DFT results

We ran r²SCAN+U on Li2CrO3 (Fddd, orthorhombic) and found that its calculated direct gap Eg^dir is 0.94 eV.

We ran r²SCAN, from the optical spectrum on NiPt2In6 (I4/mmm) and found that its plasma frequency ωp of the free electrons is 7.09 eV.